Compound & Symmetry & Case & Functional & Total spin-up minus spin-down population of the Ga atoms [electrons] & Total spin-up minus spin-down population of the In atoms [electrons] & Total spin-up minus spin-down population of the O atoms [electrons] & Total spin-up minus spin-down population of the Zn atoms [electrons] \\
\hline
monoclinic ZnGaInO$_4$ & P2/m & zinc divacancy, Ga and Zn ordered in rows, charge -1, spin 1/2, about C1 symmetry & DD-PBE0 on HSE06 geometries & 0.00 & 0.00 & 1.00 & 0.00 \\